DFT results

When Ti6 supported on trimethylsilylated α-cristobalite SiO₂(101) with OSiMe3 and OH surface densities of 2.4 and 2.4 nm⁻², respectively (lowest flat-lying form) is calculated with r2SCAN+rVV10 (remark: may include a change of the surface itself; an atom lies within the surface; the program warned about an electronic state; the flat form may be barely stable, or a saddle; the flat form isn't level), the r_min(Ti-Ti) within the cluster is 2.23 angstrom, the shortest interatomic distance to H in the surface is 2.03 angstrom, the Σq_Bader over the cluster atoms is 3.36 e, the net Hirshfeld spin moment of the cluster is 1.9 μ_B and the binding energy of the cluster to the surface, relative to the free cluster in the same frozen geometry (positive if bound) is 4.45 eV.